formula & space group & method & remark & result \\
\hline
CdCoSnSe₄ & I4̄ & MACE-MPA-0 (machine-learned potential) & not the ground state & Hill shear modulus 13.11 GPa; polycrystalline Young's modulus (Hill) 33.14 GPa; elastic constant C11 32.21 GPa; elastic constant C12 18.00 GPa; elastic constant C13 18.29 GPa; elastic constant C33 37.60 GPa \\
GaAl2As3 & Immm & GFN1-xTB (tight binding) & - & Hill shear modulus 29.64 GPa; polycrystalline Young's modulus (Hill) 79.26 GPa; ν_VRH 0.337; longitudinal acoustic velocity (polycrystalline average) 4.676 km/s; polycrystalline transverse sound velocity 2.319 km/s; Debye temperature derived from elastic moduli 298.5 K \\
Mg₃Y₂Hf & P4/mmm & MACE-MPA-0 (machine-learned potential) & - & Hill shear modulus 26.26 GPa; polycrystalline Young's modulus (Hill) 66.74 GPa; elastic constant C11 60.83 GPa; elastic constant C12 41.00 GPa; elastic constant C13 42.43 GPa; elastic constant C33 63.08 GPa \\
Cs₄CuAu₂Ag & Pmm2 & MACE-MPA-0 (machine-learned potential) & - & Hill shear modulus 5.53 GPa; polycrystalline Young's modulus (Hill) 14.38 GPa; maximum phonon frequency at Γ (simulation cell) 155.6 cm⁻¹; E_mix (ref. Cs₄Au₃Ag and Cs₄Cu₃Ag, both Pmm2) -9.757 meV atom⁻¹; ν_VRH 0.301; longitudinal acoustic velocity (polycrystalline average) 1.921 km/s \\
B₃P₂Sb & P3m1 & PET-OMAD-S (machine-learned potential) & - & Hill shear modulus 102.9 GPa; polycrystalline Young's modulus (Hill) 247.0 GPa; elastic constant C11 284.7 GPa; elastic constant C12 69.55 GPa; elastic constant C13 51.12 GPa; elastic constant C33 323.9 GPa \\
Mg₃S₂Se & Immm & r2SCAN & - & Hill shear modulus 53.68 GPa; polycrystalline Young's modulus (Hill) 130.2 GPa; ν_VRH 0.213; longitudinal acoustic velocity (polycrystalline average) 6.743 km/s; polycrystalline transverse sound velocity 4.071 km/s \\
Pb₆SnSe₇ & R3̄m & PBEsol & - & Hill shear modulus 30.57 GPa; polycrystalline Young's modulus (Hill) 77.07 GPa; elastic constant C11 92.57 GPa; elastic constant C12 26.43 GPa; elastic constant C13 41.88 GPa; elastic constant C33 77.53 GPa \\
Hf₂ZrCo₃Ni₃Ga₃ & Imm2 & PET-OMat-S (machine-learned potential) & - & Hill shear modulus 39.44 GPa; polycrystalline Young's modulus (Hill) 109.1 GPa; maximum phonon frequency at Γ (simulation cell) 228.3 cm⁻¹; E_mix (ref. HfCoNiGa and ZrCoNiGa, both F4̄3m) 0.543 meV atom⁻¹; ν_VRH 0.383; longitudinal acoustic velocity (polycrystalline average) 4.556 km/s \\
BaAg₂Ga & R3̄m & SevenNet-l3i5 (machine-learned potential) & - & Hill shear modulus 12.97 GPa; polycrystalline Young's modulus (Hill) 35.59 GPa; elastic constant C11 74.91 GPa; elastic constant C12 43.57 GPa; elastic constant C13 30.24 GPa; elastic constant C33 64.48 GPa \\
magnesium metaborate & Cccm & PBEsol & - & Hill shear modulus 62.63 GPa; polycrystalline Young's modulus (Hill) 162.6 GPa; ν_VRH 0.298; longitudinal acoustic velocity (polycrystalline average) 8.265 km/s; polycrystalline transverse sound velocity 4.432 km/s \\
HfMoSn & I4/mmm & PET-MAD-S 1.6 (machine-learned potential) & doubtful: the cell is unstable against strain in DFT & Hill shear modulus 30.03 GPa; polycrystalline Young's modulus (Hill) 82.89 GPa; elastic constant C11 111.5 GPa; elastic constant C12 99.37 GPa; elastic constant C13 114.4 GPa; elastic constant C33 251.2 GPa \\
CdCu₂SnTe₃Se & Cm & SevenNet-0 (machine-learned potential) & - & Hill shear modulus 11.07 GPa; polycrystalline Young's modulus (Hill) 30.69 GPa; ν_VRH 0.386; longitudinal acoustic velocity (polycrystalline average) 3.220 km/s; polycrystalline transverse sound velocity 1.389 km/s; Debye temperature derived from elastic moduli 151.0 K \\
Ti₆PtSn₂ & P6̄2m & MACE-MPA-0 (machine-learned potential) & - & Hill shear modulus 40.84 GPa; polycrystalline Young's modulus (Hill) 110.3 GPa; elastic constant C11 172.2 GPa; elastic constant C12 108.7 GPa; elastic constant C13 102.7 GPa; elastic constant C33 144.2 GPa \\
AgCd2AlS4 & I-42m & PBEsol & - & Hill shear modulus 19.33 GPa; polycrystalline Young's modulus (Hill) 52.90 GPa; elastic constant C11 83.73 GPa; elastic constant C12 59.60 GPa; elastic constant C13 59.14 GPa \\
SrPtO₃ & Cmcm & PBEsol & - & Hill shear modulus 72.80 GPa; polycrystalline Young's modulus (Hill) 189.8 GPa; ν_VRH 0.304; longitudinal acoustic velocity (polycrystalline average) 5.385 km/s; polycrystalline transverse sound velocity 2.859 km/s \\
SiGe₃C₄ & P4̄3m & r2SCAN & - & Hill shear modulus 169.4 GPa; polycrystalline Young's modulus (Hill) 395.6 GPa; maximum phonon frequency at Γ (simulation cell) 790.5 cm⁻¹; E_mix (ref. SiC and GeC, both F4̄3m) 5.352 meV atom⁻¹; ν_VRH 0.168; Vickers hardness HV from an empirical formula 25.58 GPa \\
TiNiPd2 & P4/mmm & PET-OMat-S (machine-learned potential) & - & Hill shear modulus 88.99 GPa; polycrystalline Young's modulus (Hill) 229.4 GPa; elastic constant C11 265.8 GPa; elastic constant C12 145.2 GPa; elastic constant C13 138.0 GPa; elastic constant C33 255.8 GPa \\
InGaAl4Sb6 & P3m1 & PET-MAD-S 1.6 (machine-learned potential) & - & Hill shear modulus 26.16 GPa; polycrystalline Young's modulus (Hill) 66.74 GPa; elastic constant C11 88.94 GPa; elastic constant C12 34.45 GPa; elastic constant C13 24.31 GPa; elastic constant C33 102.3 GPa \\
DyYTi₄Co₄ & Cmmm & MACE-MPA-0 (machine-learned potential) & - & Hill shear modulus 46.90 GPa; polycrystalline Young's modulus (Hill) 124.8 GPa; maximum phonon frequency at Γ (simulation cell) 297.2 cm⁻¹; E_mix (ref. YTi₂Co₂ and DyTi₂Co₂, both I4/mmm) 0.234 meV atom⁻¹; ν_VRH 0.330; longitudinal acoustic velocity (polycrystalline average) 5.304 km/s \\
La₂CoGaSb & P4/mmm & MACE-MPA-0 (machine-learned potential) & - & Hill shear modulus 24.24 GPa; polycrystalline Young's modulus (Hill) 63.24 GPa; elastic constant C11 70.93 GPa; elastic constant C12 53.51 GPa; elastic constant C13 24.51 GPa; elastic constant C33 145.1 GPa \\
YSc₂In₂N₅ & Imm2 & PBEsol & - & Hill shear modulus 112.2 GPa; polycrystalline Young's modulus (Hill) 280.6 GPa; ν_VRH 0.251; longitudinal acoustic velocity (polycrystalline average) 7.238 km/s; polycrystalline transverse sound velocity 4.176 km/s \\
AgGeNO & Pmc2₁ & MACE-MPA-0 (machine-learned potential) & - & Hill shear modulus 35.57 GPa; polycrystalline Young's modulus (Hill) 90.80 GPa; maximum phonon frequency at Γ (simulation cell) 785.4 cm⁻¹; ν_VRH 0.276; longitudinal acoustic velocity (polycrystalline average) 4.552 km/s; polycrystalline transverse sound velocity 2.531 km/s \\
MgHg₃ZnTe₅ & R3m & PBEsol & - & Hill shear modulus 14.42 GPa; polycrystalline Young's modulus (Hill) 38.79 GPa; elastic constant C11 64.02 GPa; elastic constant C12 31.36 GPa; elastic constant C13 28.38 GPa; elastic constant C33 71.33 GPa \\
Na₂HgSiS₃Se & Cm & PBEsol & - & Hill shear modulus 12.42 GPa; polycrystalline Young's modulus (Hill) 33.05 GPa; ν_VRH 0.331; longitudinal acoustic velocity (polycrystalline average) 3.473 km/s; polycrystalline transverse sound velocity 1.747 km/s \\
Ag₂CdSiSe₄ & I4̄2m & PBEsol & - & Hill shear modulus 15.45 GPa; polycrystalline Young's modulus (Hill) 42.59 GPa; elastic constant C11 71.10 GPa; elastic constant C12 51.83 GPa; elastic constant C13 51.64 GPa \\
InAl₄NAs₄ & R3m & PBEsol & - & Hill shear modulus 38.10 GPa; polycrystalline Young's modulus (Hill) 98.21 GPa; elastic constant C11 135.4 GPa; elastic constant C12 50.87 GPa; elastic constant C13 43.02 GPa; elastic constant C33 154.0 GPa \\
PdNiSi₂ & Pmn2₁ & MACE-MPA-0 (machine-learned potential) & - & Hill shear modulus 66.63 GPa; polycrystalline Young's modulus (Hill) 175.4 GPa; ν_VRH 0.317; longitudinal acoustic velocity (polycrystalline average) 6.035 km/s; polycrystalline transverse sound velocity 3.127 km/s; Debye temperature derived from elastic moduli 437.8 K \\
HfTiGe & Ima2 & PET-OMat-S (machine-learned potential) & - & Hill shear modulus 85.71 GPa; polycrystalline Young's modulus (Hill) 210.8 GPa; maximum phonon frequency at Γ (simulation cell) 287.4 cm⁻¹; E_mix (ref. Hf₂Ge and Ti₂Ge, both I4/mcm) 24.32 meV atom⁻¹; ν_VRH 0.230; longitudinal acoustic velocity (polycrystalline average) 5.153 km/s \\
InGa₂P₂As & I4̄m2 & GFN1-xTB (tight binding) & - & Hill shear modulus 32.88 GPa; polycrystalline Young's modulus (Hill) 85.23 GPa; elastic constant C11 118.6 GPa; elastic constant C12 34.72 GPa; elastic constant C13 55.24 GPa; elastic constant C33 99.04 GPa \\
V₂Se₅ & C2/c & PET-OMat-S (machine-learned potential) & - & Hill shear modulus 24.01 GPa; polycrystalline Young's modulus (Hill) 63.16 GPa; maximum phonon frequency at Γ (simulation cell) 284.7 cm⁻¹; ν_VRH 0.315; longitudinal acoustic velocity (polycrystalline average) 4.022 km/s; polycrystalline transverse sound velocity 2.089 km/s \\
Th₄N₄Br₃Cl & I4mm & PET-MAD-S 1.6 (machine-learned potential) & - & Hill shear modulus 39.69 GPa; polycrystalline Young's modulus (Hill) 96.35 GPa; maximum phonon frequency at Γ (simulation cell) 666.6 cm⁻¹; E_mix (ref. ThNCl and ThNBr, both P4/nmm) 5.786 meV atom⁻¹; ν_VRH 0.214; longitudinal acoustic velocity (polycrystalline average) 3.643 km/s \\
LaScP₂ & P4/mmm & PET-MAD-S 1.6 (machine-learned potential) & - & Hill shear modulus 51.90 GPa; polycrystalline Young's modulus (Hill) 127.0 GPa; elastic constant C11 138.8 GPa; elastic constant C12 65.95 GPa; elastic constant C13 23.46 GPa; elastic constant C33 184.5 GPa \\